First-principles data

Compound; Symmetry; System; Functional; Nearest-neighbour Ti–Sb distance, charge state 0 [Å]; Ti dopant offset from the lattice site at q = 0 [Å]; Nearest-neighbour Ti–Sb distance, charge state -1 [Å]; Ti dopant offset from the lattice site at q = -1 [Å]
ordered Ga0.5Al0.5Sb; P-4m2; Ti_Al, alloy with ordered site occupancies; HSE; 2.73; 0.04; 2.74; 0.02